Hg2CdMgSe4 (No. 121); LDA (remark: doubtful: the gap is so narrow that the bands may be inverted); hole mass (harmonic mean over directions) 0.087 m_e
LiNaK2SSe (No. 25); v2-sregTM (remark: doubtful); hole mass (harmonic mean over directions) 1.391 m_e
RbBeP (P-6m2); mTASK (remark: doubtful); hole mass (harmonic mean over directions) 0.430 m_e
Y2Se3 (No. 12); GGA-PBEsol; hole mass (harmonic mean over directions) 0.460 m_e; shear modulus (Hill average) 28.82 GPa; Young's modulus (Hill average) 70.97 GPa; Poisson's ratio (Hill average) 0.231; longitudinal speed of sound in a polycrystal 4.075 km/s
CaSrRbO6I (No. 146); GGA-PBEsol (remark: doubtful); hole mass (harmonic mean over directions) 3.321 m_e
SrBa2SO6 (No. 225); BLYP (remark: doubtful); hole mass (harmonic mean over directions) 2.260 m_e
Ta2KCsO6 (No. 225); rMS-RPBEl (remark: doubtful); hole mass (harmonic mean over directions) 1.488 m_e
MgCa2PAs (No. 36); GGA-PBEsol; hole mass (harmonic mean over directions) 1.674 m_e; shear modulus (Hill average) 31.92 GPa; Young's modulus (Hill average) 78.91 GPa; Poisson's ratio (Hill average) 0.236; longitudinal speed of sound in a polycrystal 5.619 km/s
Cd2ZnSeTeS (Cc); HISS; hole mass (harmonic mean over directions) 0.350 m_e; highest zone-centre vibration of the computed cell 299.7 cm⁻¹; energy of mixing from Cd2ZnSeTe2 and Cd2ZnSeS2 in the Cmc21 structure 9.969 meV/atom
Ga2BP3 (I-4m2); r²SCAN; hole mass (harmonic mean over directions) 0.243 m_e
pseudocubic Si3P4 (P-43m); r²SCAN; hole mass (harmonic mean over directions) 0.314 m_e
CaMgGe (F-43m); r²SCAN; hole mass (harmonic mean over directions) 0.994 m_e
HfCu2Br6 (No. 148); r²SCAN (remark: doubtful); hole mass (harmonic mean over directions) 1.446 m_e
Hf2TiS4Se2 (No. 164); r²SCAN+rVV10 (remark: doubtful: the gap is so narrow that the bands may be inverted); hole mass (harmonic mean over directions) 0.313 m_e
SnZn6O8 (No. 225); GGA-PBEsol; hole mass (harmonic mean over directions) 0.811 m_e; shear modulus (Hill average) 59.22 GPa; Young's modulus (Hill average) 157.3 GPa; elastic constant C11 207.0 GPa; elastic constant C12 125.3 GPa
CaLa2HfO6 (R3); EV93 (remark: doubtful); hole mass (harmonic mean over directions) 2.376 m_e
MoWSSe3 (No. 31); r²SCAN; hole mass (harmonic mean over directions) 0.879 m_e
CaPbS2 (No. 166); PBEsol+D3; hole mass (harmonic mean over directions) 0.299 m_e
CdLiCsSe2 (No. 119); PBEsol+D3(BJ); hole mass (harmonic mean over directions) 0.430 m_e
TiSrBaSe4 (No. 11); TASK (remark: doubtful); hole mass (harmonic mean over directions) 0.831 m_e
Zr2TiSe3H3I3 (Cm); r²SCAN+D3(BJ); hole mass (harmonic mean over directions) 0.996 m_e; highest zone-centre vibration of the computed cell 1111 cm⁻¹; energy of mixing from ZrSeHI and TiSeHI in the R3m structure 10.68 meV/atom
Ba4S3O (No. 12); r²SCAN; hole mass (harmonic mean over directions) 0.604 m_e
Al2Sr3O6 (No. 139); r²SCAN; hole mass (harmonic mean over directions) 1.085 m_e
Hg2PbTeSSe (No. 4); WC; hole mass (harmonic mean over directions) 1.142 m_e